Simulation summary

We ran HSE06 on r2SCAN geometries on a Ga atom (bonded to 4 O at 1.80 to 1.91 Å) in a-GaZnO (Ga:Zn = 1:2) (no defects, quench #1) (remark: such values missed their lab check; a learned potential made the glass) and found that its quadrupole coupling C_Q of ⁷¹Ga is 18.6 MHz.
When a Ga atom (bonded to 3 O and 1 H; to 4 O without the defect; 1.73 Å from the defect) at an O vacancy holding one H (charge +1; as H on metal; the missing O was bonded to 3 Ga; nearest metals Ga at 1.7 Å, Ga at 2.0 Å, Ga at 2.2 Å, Ga at 3.5 Å and Ga at 3.5 Å) in amorphous phase of In-Ga-Zn-O with 1:3:2 cation stoichiometry is calculated with HSE06 on r2SCAN geometries (remark: such values missed their lab check; a learned potential made the glass), the quadrupole coupling C_Q of ⁷¹Ga is 38.5 MHz.
We ran DFT (r2SCAN) on a Ga atom (bonded to 4 O at 1.81 to 1.89 Å) in low-density a-InGaZnO4 model with ρ = 5.24 g·cm⁻³ (no defects, quench #5) (remark: such values missed their lab check; a learned potential made the glass) and found that its quadrupole coupling C_Q of ⁷¹Ga is 11.7 MHz and its field-gradient asymmetry η is 0.08.
When a Ga atom (bonded to 4 O at 1.80 to 1.85 Å) in amorphous In-Ga-Zn oxide (In:Ga:Zn = 5:1:6) (defect-free, quenched sample 2) is calculated with LAK on r2SCAN geometries (remark: such values missed their lab check; a learned potential made the glass), the quadrupole coupling C_Q of ⁷¹Ga is 10.2 MHz.
When a Ga atom (bonded to 6 O; 3.63 Å from the defect) at an O vacancy holding one H (charge +1; as H on metal; the missing O was bonded to 1 In and 3 Ga; nearest metals Ga at 2.0 Å, In at 2.3 Å, Ga at 2.4 Å, Ga at 2.9 Å and In at 3.6 Å) in a-InGaO (In:Ga = 1:5) is calculated with HSE06 on r2SCAN geometries (remark: such values missed their lab check; a learned potential made the glass), the quadrupole coupling C_Q of ⁷¹Ga is 13.0 MHz.
We ran HSE06 on r2SCAN geometries on a Ga atom (bonded to 4 O; 3.60 Å from the defect) at an O vacancy (charge +2; the missing O was bonded to 2 Ga and 1 Zn; nearest metals Ga at 2.0 Å, Zn at 2.4 Å, Ga at 2.9 Å, Ga at 3.0 Å and Ga at 3.1 Å) in a-GaZnO (Ga:Zn = 5:1) (remark: such values missed their lab check; a learned potential made the glass; includes a lasting rearrangement of the glass) and found that its quadrupole coupling C_Q of ⁷¹Ga is 16.8 MHz.
We ran DFT (r2SCAN) on a Ga atom (bonded to 4 O at 1.83 to 1.88 Å) in amorphous phase of In-Ga-Zn-O with 2:1:1 cation stoichiometry (no defects, quench #6) (remark: such values missed their lab check; a learned potential made the glass) and found that its quadrupole coupling C_Q of ⁷¹Ga is 18.8 MHz and its field-gradient asymmetry η is 0.57.
When a Ga atom (neighbours O at 1.81, 1.81 and 1.84 Å; H at 1.73 Å; nearest metal Zn at 2.72 Å; 1.73 Å from the defect) at an O vacancy holding two H (charge 0; as two H on metals; the missing O was bonded to 1 Ga and 2 Zn; nearest metals Zn at 1.8 Å, Zn at 1.9 Å, Ga at 2.4 Å, Zn at 3.3 Å and Ga at 3.3 Å) in amorphous phase of In-Ga-Zn-O with 1:1:4 cation stoichiometry is calculated with DFT (r2SCAN) (remark: such values missed their lab check; a learned potential made the glass), the quadrupole coupling C_Q of ⁷¹Ga is 18.6 MHz and the field-gradient asymmetry η is 0.61.
We ran HSE06 on r2SCAN geometries on a Ga atom (bonded to 4 O; 3.75 Å from the defect) at interstitial H (charge -1; as H on metal; nearest metals In at 1.7 Å, In at 3.1 Å, In at 3.3 Å, Ga at 3.6 Å and Zn at 3.7 Å) in amorphous phase of In-Ga-Zn-O with 3:1:2 cation stoichiometry (remark: such values missed their lab check; a learned potential made the glass; usually not the lowest form at this charge) and found that its quadrupole coupling C_Q of ⁷¹Ga is 10.5 MHz.
When a Ga atom (neighbours O at 1.81, 1.82, 1.85 and 1.91 Å; nearest metal In at 3.05 Å; 3.91 Å from the defect) at interstitial H (charge +1; as a hydroxyl; nearest metals In at 2.8 Å, Ga at 2.9 Å, In at 2.9 Å, In at 3.1 Å and In at 3.1 Å) in amorphous In-Ga oxide (In:Ga = 3:1) is calculated with HSE06 on r2SCAN geometries (remark: such values missed their lab check; a learned potential made the glass; includes a lasting rearrangement of the glass), the quadrupole coupling C_Q of ⁷¹Ga is 21.1 MHz and the field-gradient asymmetry η is 0.51.
We ran HSE06 on r2SCAN geometries on a Ga atom (bonded to 4 O; 3.20 Å from the defect) at interstitial H (charge +1; as a hydroxyl; nearest metals Ga at 2.3 Å, Ga at 2.3 Å, Ga at 2.8 Å, Ga at 2.8 Å and Ga at 3.2 Å) in Ga2O3 with an amorphous structure (remark: such values missed their lab check; a learned potential made the glass) and found that its quadrupole coupling C_Q of ⁷¹Ga is 10.9 MHz.
We ran DFT (r2SCAN) on a Ga atom (bonded to 5 O; to 6 O without the defect; 2.30 Å from the defect) at an O vacancy (charge 0; the missing O was bonded to 1 In and 2 Ga; nearest metals Ga at 2.0 Å, In at 2.1 Å, Ga at 2.3 Å, In at 2.4 Å and In at 3.2 Å) in amorphous In-Ga oxide (In:Ga = 2:1) (remark: such values missed their lab check; a learned potential made the glass) and found that its quadrupole coupling C_Q of ⁷¹Ga is -22.7 MHz and its field-gradient asymmetry η is 0.50.
When a Ga atom (bonded to 5 O at 1.82 to 2.18 Å) in amorphous phase of In-Ga-Zn-O with 1:2:1 cation stoichiometry (no defects, quench #2) is calculated with HSE06 on r2SCAN geometries (remark: such values missed their lab check; a learned potential made the glass), the quadrupole coupling C_Q of ⁷¹Ga is -31.3 MHz.
We ran DFT (r2SCAN) on a Ga atom (bonded to 4 O; 3.73 Å from the defect) at an O vacancy holding one H (charge -1; as H on metal; the missing O was bonded to 4 Zn; nearest metals Zn at 1.4 Å, Zn at 1.6 Å, Zn at 1.8 Å, Zn at 2.2 Å and Zn at 3.6 Å) in amorphous Ga-Zn oxide (Ga:Zn = 1:5) (remark: such values missed their lab check; a learned potential made the glass; metals trap two of the electrons, and in HSE06 such forms are almost never as stable as charge +1) and found that its quadrupole coupling C_Q of ⁷¹Ga is 11.4 MHz and its field-gradient asymmetry η is 0.29.